First-principles data

| compound | space group | case | theory | result |
|---|---|---|---|---|
| monoclinic Be₃CdS₄ | P2₁, #4 | (403̄) surface plane | r2SCAN+rVV10 | ionization energy 6.66 eV |
| Ti3TaNbC4N | Cm | (301) surface | r2SCAN | surface energy 1.71 J/m2 |